CaZrP₂ (space group R3̄m) by PBEsol => DOS near E_F (about ±0.2 eV) 0.162 states/eV per atom, Fermi velocity averaged over the Fermi surface 6.068 10⁵ m/s, shear modulus (VRH average) 55.80 GPa, Hill Young's modulus E_H 137.9 GPa, C11 159.5 GPa, C12 42.98 GPa
Ge₃C (space group R3̄m) by HSE06 => DOS near E_F (about ±0.2 eV) 0.054 states/eV per atom
NbPt₃ (space group Pm3̄m), under biaxial strain of +1% in the (001) plane, other dimensions fixed by HSE06 => DOS near E_F (about ±0.2 eV) 1.119 states/eV per atom, Fermi velocity averaged over the Fermi surface 2.808 10⁵ m/s, strain-induced change in total energy 5.402 meV per atom, direction-averaged in-plane stress σ_ip (positive for tension) 5.474 GPa
ScAg₂Zn₃ (space group P6/mmm) by WC => DOS near E_F (about ±0.2 eV) 0.466 states/eV per atom
CaPd₂Au₄ (space group I4/mmm) by HSE06 => DOS near E_F (about ±0.2 eV) 0.252 states/eV per atom
4H-Ag (space group P63/mmc), -2.4% uniaxial strain along [11-20] by r2SCAN => DOS near E_F (about ±0.2 eV) 0.265 states/eV per atom, Fermi velocity averaged over the Fermi surface 14.29 10⁵ m/s, uniaxial stress σ (positive in tension) -2.541 GPa
NbTaAl₂ (space group Cmmm) by PBEsol => DOS near E_F (about ±0.2 eV) 0.466 states/eV per atom, Fermi velocity averaged over the Fermi surface 4.745 10⁵ m/s, free-carrier plasma energy averaged over all directions 5.479 eV, ρ_0λ averaged over transport directions 11.69 10⁻¹⁶ Ω m²
Mg₂Sc₂Ag₃ (space group R3̄m), using the Mg₂Sc₂Pt₃ cell parameters by PBEsol => DOS near E_F (about ±0.2 eV) 0.552 states/eV per atom